DFT results

| crystal | symmetry | theory | result |
|---|---|---|---|
| La3Pt2Ga4 | C2/m | r2SCAN | L* (CIELAB colour) 78; CIE a* 0.00; yellowness (b*) 5; chroma in the CIE L*a*b* colour space 5 |
| YRh3As2 (yttrium rhodium arsenide) | No. 12 | r2SCAN | ρλ product along the least favorable axis 115 ×10⁻¹⁶ Ω m² |
| W-Rh-Ga compound WRh5Ga4 | No. 123 | r2SCAN | density of states at the Fermi level 0.38 per eV per atom |
| CaCu3Mn3RuO12 | No. 148 | r2SCAN+U | number of electrons in occupied 2p states per O atom 5.0; band center ε_2p − E_F of occupied O states -4.32 eV |